First-principles data

loss of one H atom from adsorbed CH3CHCH2 to the surface, forming CH2CHCH2* and H*, on Al-terminated CuAl2(001) (θ phase) by harmonic transition-state theory on optB88-vdW//rev-vdW-DF2 (remark: the same calculation in rev-vdW-DF2 missed its lab check on barriers) => log10 k_fwd (s⁻¹) at 200 °C 0.8, log10 k_fwd (s⁻¹) at 300 °C 2.9, log10 k_fwd (s⁻¹) at 400 °C 4.4, log10 of the site-normalized backward rate constant in s⁻¹ at unit coverages, 300 °C 3.7, log10 of the reaction probability per gas-surface collision at 300 °C -4.8
elementary step RuO(acac)* → O* + Ru(acac)* over Ru(10-15), acac: acetylacetonate by harmonic transition-state theory on RPBE//rev-vdW-DF2 => log10 k_fwd (s⁻¹) at 200 °C 6.8, log10 k_fwd (s⁻¹) at 300 °C 7.9, log10 k_fwd (s⁻¹) at 400 °C 8.7, log10 of the site-normalized backward rate constant in s⁻¹ at unit coverages, 300 °C 5.1
the reaction MoCp(NH)* → Mo(NH)* + (Cp)* on Mo/N-terminated β-Mo2N(001) by harmonic transition-state theory on RPBE//rev-vdW-DF2 (remark: the saddle has no imaginary mode on a rigid slab; close to its periodic image, so may depend on the cell's size; a much lower path may exist; DFT didn't follow the whole path) => log10 k_fwd (s⁻¹) at 200 °C -13.5, log10 k_fwd (s⁻¹) at 300 °C -9.0, log10 k_fwd (s⁻¹) at 400 °C -5.8
H atom transfer from adsorbed SiH2I to the Si-terminated CoSi2(111) surface, leaving SiHI* by harmonic transition-state theory on rev-vdW-DF2 (remark: this method missed its lab check on barriers) => log10 k_fwd (s⁻¹) at 200 °C 10.7, log10 k_fwd (s⁻¹) at 300 °C 11.0, log10 k_fwd (s⁻¹) at 400 °C 11.3, log10 of the site-normalized backward rate constant in s⁻¹ at unit coverages, 300 °C 8.3
surface reaction SiCl2OCH(CH2N(CH3)2)(CH3)(ads) → SiClOCH(CH2N(CH3)2)(CH3)(ads) + Cl(ads) on δ-Ni2Si(100) (Ni termination, b < a < c setting) by harmonic transition-state theory on RPBE//rev-vdW-DF2 => log10 k_fwd (s⁻¹) at 200 °C 10.0, log10 k_fwd (s⁻¹) at 300 °C 10.5, log10 k_fwd (s⁻¹) at 400 °C 10.8, log10 of the site-normalized backward rate constant in s⁻¹ at unit coverages, 300 °C 8.5
Ta(CH3OH)(NH)* → Ta(NH)* + CH3OH* on TaN(10-11) (ε phase, N-term.) by harmonic transition-state theory on rev-vdW-DF2 (remark: this method missed its lab check on barriers) => log10 k_fwd (s⁻¹) at 200 °C 1.8, log10 k_fwd (s⁻¹) at 300 °C 3.9, log10 k_fwd (s⁻¹) at 400 °C 5.3, log10 of the site-normalized backward rate constant in s⁻¹ at unit coverages, 300 °C 2.8
Ni(acac)2(ad) → Ni(CH3C(O)CHC(CH2)O)(acac)(ad) + H(ad) on the (111) face of nickel, acac: acetylacetonate by harmonic transition-state theory on rev-vdW-DF2 (remark: this method missed its lab check on barriers) => log10 k_fwd (s⁻¹) at 200 °C 10.3, log10 k_fwd (s⁻¹) at 300 °C 10.9, log10 k_fwd (s⁻¹) at 400 °C 11.4, log10 of the site-normalized backward rate constant in s⁻¹ at unit coverages, 300 °C 6.9, log10 of the reaction probability per gas-surface collision at 300 °C 0.0
the reaction CH3N(CH)CH3* → CH3N(CH)CH2* + H* on Ir(111) by harmonic transition-state theory on r²SCAN+rVV10//rev-vdW-DF2 (remark: the same calculation in rev-vdW-DF2 missed its lab check on barriers) => log10 k_fwd (s⁻¹) at 200 °C 5.5, log10 k_fwd (s⁻¹) at 300 °C 6.8, log10 k_fwd (s⁻¹) at 400 °C 7.7, log10 of the site-normalized backward rate constant in s⁻¹ at unit coverages, 300 °C 4.2
the reaction MoOCl4* + Si* → MoOCl3* + SiCl* on Si-terminated hexagonal MoSi2(10-11) by harmonic transition-state theory on optB88-vdW//rev-vdW-DF2 (remark: the same calculation in rev-vdW-DF2 missed its lab check on barriers) => log10(kf/s⁻¹) at 200 °C, per site at unit coverages 6.3, log10(kf/s⁻¹) at 300 °C, per site at unit coverages 7.6, log10(kf/s⁻¹) at 400 °C, per site at unit coverages 8.5, log10 of the site-normalized backward rate constant in s⁻¹ at unit coverages, 300 °C 0.9
decomposition of surface-bound CHCHCHCHCO to surface-bound CCHCHCHCO and hydrogen adatom on Co(0001) by harmonic transition-state theory on RPBE//rev-vdW-DF2 => log10 k_fwd (s⁻¹) at 200 °C 9.4, log10 k_fwd (s⁻¹) at 300 °C 10.1, log10 k_fwd (s⁻¹) at 400 °C 10.6, log10 of the site-normalized backward rate constant in s⁻¹ at unit coverages, 300 °C 8.7
Co(CO)3(NO)(a) → Co(CO)2(NO)(a) + CO(a), CoAl(110), Al/Co termination by harmonic transition-state theory on RPBE//rev-vdW-DF2 => log10 k_fwd (s⁻¹) at 200 °C 11.9, log10 k_fwd (s⁻¹) at 300 °C 11.9, log10 k_fwd (s⁻¹) at 400 °C 12.0, log10 of the site-normalized backward rate constant in s⁻¹ at unit coverages, 300 °C -4.5, log10 of the reaction probability per gas-surface collision at 300 °C 0.0
decomposition of surface-bound SiHF2 to surface-bound SiHF and fluorine adatom on Rh(111) by harmonic transition-state theory on rev-vdW-DF2 (remark: this method missed its lab check on barriers) => log10 k_fwd (s⁻¹) at 200 °C -0.2, log10 k_fwd (s⁻¹) at 300 °C 2.0, log10 k_fwd (s⁻¹) at 400 °C 3.6, log10 of the site-normalized backward rate constant in s⁻¹ at unit coverages, 300 °C 10.1
cleavage of iodine from surface-bound SiBr2I, with SiBr2 and I both staying adsorbed, on tetragonal WSi2(112) terminated by silicon by harmonic transition-state theory on r²SCAN+rVV10//rev-vdW-DF2 (remark: the same calculation in rev-vdW-DF2 missed its lab check on barriers) => log10 k_fwd (s⁻¹) at 200 °C 11.3, log10 k_fwd (s⁻¹) at 300 °C 11.5, log10 k_fwd (s⁻¹) at 400 °C 11.7, log10 of the site-normalized backward rate constant in s⁻¹ at unit coverages, 300 °C 6.3
Al(N(CH3)2)3* decomposition to Al(N(CH3)2)2* and N(CH3)2* on the Al/Ir-terminated (110) surface of IrAl by harmonic transition-state theory on optB88-vdW//rev-vdW-DF2 (remark: the same calculation in rev-vdW-DF2 missed its lab check on barriers) => log10 k_fwd (s⁻¹) at 200 °C 1.8, log10 k_fwd (s⁻¹) at 300 °C 3.6, log10 k_fwd (s⁻¹) at 400 °C 4.9, log10 of the site-normalized backward rate constant in s⁻¹ at unit coverages, 300 °C 4.1, log10 of the reaction probability per gas-surface collision at 300 °C 0.0
step in which adsorbed RhCl(CO)2 and adsorbed H react to give adsorbed Rh(CO)2 and adsorbed HCl on Al/Rh-terminated RhAl(110) by harmonic transition-state theory on rev-vdW-DF2 (remark: this method missed its lab check on barriers; only an estimate, as no saddle converged) => log10(kf/s⁻¹) at 200 °C, per site at unit coverages -4.5, log10(kf/s⁻¹) at 300 °C, per site at unit coverages -1.2, log10(kf/s⁻¹) at 400 °C, per site at unit coverages 1.0, log10 of the site-normalized backward rate constant in s⁻¹ at unit coverages, 300 °C 3.7
reaction SiH2Cl* → SiHCl* + H* on Si-terminated ZrSi2(021) (axes c < a < b) by harmonic transition-state theory on r²SCAN+rVV10//rev-vdW-DF2 (remark: the same calculation in rev-vdW-DF2 missed its lab check on barriers) => log10 k_fwd (s⁻¹) at 200 °C 8.2, log10 k_fwd (s⁻¹) at 300 °C 9.0, log10 k_fwd (s⁻¹) at 400 °C 9.6, log10 of the site-normalized backward rate constant in s⁻¹ at unit coverages, 300 °C 5.2
dissociation of adsorbed SiBrCl3 into adsorbed SiCl3 and Br on Si/Ti-terminated C54 TiSi2(131) (a < b < c setting) by harmonic transition-state theory on r²SCAN+rVV10//rev-vdW-DF2 (remark: the same calculation in rev-vdW-DF2 missed its lab check on barriers; no saddle was found on the path) => log10 k_fwd (s⁻¹) at 200 °C 12.9, log10 k_fwd (s⁻¹) at 300 °C 13.0, log10 k_fwd (s⁻¹) at 400 °C 13.1, log10 of the site-normalized backward rate constant in s⁻¹ at unit coverages, 300 °C -8.7, log10 of the reaction probability per gas-surface collision at 300 °C 0.0
reaction NiCp2* + H* → Ni(Cp)* + CpH* on Si-terminated NiSi2(111) by harmonic transition-state theory on rev-vdW-DF2 (remark: this method missed its lab check on barriers; the path may rise further; only an estimate, as no saddle converged) => log10(kf/s⁻¹) at 200 °C, per site at unit coverages 6.6, log10(kf/s⁻¹) at 300 °C, per site at unit coverages 7.9, log10(kf/s⁻¹) at 400 °C, per site at unit coverages 8.7, log10 of the site-normalized backward rate constant in s⁻¹ at unit coverages, 300 °C -10.0
the reaction Nb(CH3NCH2)* → Nb* + CH3NCH2* on Si-terminated NbSi2(10-12) by harmonic transition-state theory on optB88-vdW//rev-vdW-DF2 (remark: the same calculation in rev-vdW-DF2 missed its lab check on barriers; the surface itself rearranges) => log10 k_fwd (s⁻¹) at 200 °C -0.4, log10 k_fwd (s⁻¹) at 300 °C 1.7, log10 k_fwd (s⁻¹) at 400 °C 3.2, log10 of the site-normalized backward rate constant in s⁻¹ at unit coverages, 300 °C 5.6
I atom transfer from adsorbed Al(CH3)2I to the Al-terminated Al3Ti(110) surface, leaving Al(CH3)2* by harmonic transition-state theory on rev-vdW-DF2 (remark: this method missed its lab check on barriers; an adsorbate has partly split; no saddle, as the path falls straight to the products; further bonds break past the saddle) => log10 k_fwd (s⁻¹) at 200 °C 12.4, log10 k_fwd (s⁻¹) at 300 °C 12.3, log10 k_fwd (s⁻¹) at 400 °C 12.3
the reaction MoO* → Mo* + O* on Mo(321) by harmonic transition-state theory on optB88-vdW//rev-vdW-DF2 (remark: the same calculation in rev-vdW-DF2 missed its lab check on barriers) => log10 k_fwd (s⁻¹) at 200 °C 6.8, log10 k_fwd (s⁻¹) at 300 °C 7.8, log10 k_fwd (s⁻¹) at 400 °C 8.6, log10 of the site-normalized backward rate constant in s⁻¹ at unit coverages, 300 °C 9.3
decomposition of surface-bound SiCH3 to surface-bound CH3 and silicon adatom on Cu(111) by harmonic transition-state theory on optB88-vdW//rev-vdW-DF2 (remark: the same calculation in rev-vdW-DF2 missed its lab check on barriers) => log10 k_fwd (s⁻¹) at 200 °C -3.0, log10 k_fwd (s⁻¹) at 300 °C -0.2, log10 k_fwd (s⁻¹) at 400 °C 1.7, log10 of the site-normalized backward rate constant in s⁻¹ at unit coverages, 300 °C 10.2
reaction Ti(N(CH3)2)2Cl2* + H* → Ti(N(CH3)2)2Cl* + HCl* on Al-terminated γ-TiAl(110) by harmonic transition-state theory on rev-vdW-DF2 (remark: this method missed its lab check on barriers) => log10(kf/s⁻¹) at 200 °C, per site at unit coverages -11.3, log10(kf/s⁻¹) at 300 °C, per site at unit coverages -6.9, log10(kf/s⁻¹) at 400 °C, per site at unit coverages -3.8, log10 of the site-normalized backward rate constant in s⁻¹ at unit coverages, 300 °C 6.4
surface step TaF5* + H* ⟶ TaF4* + HF* on Al3Ta(110) terminated by Al by harmonic transition-state theory on optB88-vdW//rev-vdW-DF2 (remark: the same calculation in rev-vdW-DF2 missed its lab check on barriers; the saddle has no imaginary mode on a rigid slab) => log10(kf/s⁻¹) at 200 °C, per site at unit coverages -5.9, log10(kf/s⁻¹) at 300 °C, per site at unit coverages -2.7, log10(kf/s⁻¹) at 400 °C, per site at unit coverages -0.4, log10 of the site-normalized backward rate constant in s⁻¹ at unit coverages, 300 °C 7.0
the reaction SiFI2* → SiI2* + F* on Si-terminated PtSi(011) (axes b < a < c) by harmonic transition-state theory on rev-vdW-DF2 (remark: this method missed its lab check on barriers) => log10 k_fwd (s⁻¹) at 200 °C 6.2, log10 k_fwd (s⁻¹) at 300 °C 7.3, log10 k_fwd (s⁻¹) at 400 °C 8.0, log10 of the site-normalized backward rate constant in s⁻¹ at unit coverages, 300 °C 3.3
decomposition of surface-bound CH3CH2OH to surface-bound CH2CH2OH and hydrogen adatom on W(110) by harmonic transition-state theory on optB88-vdW//rev-vdW-DF2 (remark: the same calculation in rev-vdW-DF2 missed its lab check on barriers) => log10 k_fwd (s⁻¹) at 200 °C 5.2, log10 k_fwd (s⁻¹) at 300 °C 6.4, log10 k_fwd (s⁻¹) at 400 °C 7.1, log10 of the site-normalized backward rate constant in s⁻¹ at unit coverages, 300 °C 2.3, log10 of the reaction probability per gas-surface collision at 300 °C -1.6
SiICH2CHCH2(a) → CH2CHCH2(a) + SiI(a), NiSi(111), Ni/Si termination by harmonic transition-state theory on optB88-vdW//rev-vdW-DF2 (remark: the same calculation in rev-vdW-DF2 missed its lab check on barriers; the surface itself rearranges) => log10 k_fwd (s⁻¹) at 200 °C 4.2, log10 k_fwd (s⁻¹) at 300 °C 5.9, log10 k_fwd (s⁻¹) at 400 °C 7.2
cyclo[CH(SiH2)CHCHCHCH]* -> cyclo[CH(SiH)CHCHCHCH]* + H* on Si-terminated Mo3Si(110) by harmonic transition-state theory on RPBE//rev-vdW-DF2 => log10 k_fwd (s⁻¹) at 200 °C 13.0, log10 k_fwd (s⁻¹) at 300 °C 13.1, log10 k_fwd (s⁻¹) at 400 °C 13.1, log10 of the site-normalized backward rate constant in s⁻¹ at unit coverages, 300 °C 11.8